Computed values

[HSE06] Zr₂ZnGa₃ (space group R3̄m, no. 166): D(E) averaged from about 0.4 eV below to about 0.4 eV above EF = 0.382 states/eV per atom
[PBEsol] Zr₂Pd₉Ge (space group P4/mmm, no. 123), neutral Ge_Pd (site 2 of 4), 24-atom cell: D(E) averaged from about 0.4 eV below to about 0.4 eV above EF = 0.495 states/eV per atom
[LAK] inverse perovskite La₃InN, neutral V_La, 40-atom cell: D(E) averaged from about 0.4 eV below to about 0.4 eV above EF = 0.500 states/eV per atom
[r2SCAN] Zr₃AlC₂ MAX phase, Au_Zr (6-fold site), 1 in 24: D(E) averaged from about 0.4 eV below to about 0.4 eV above EF = 0.335 states/eV per atom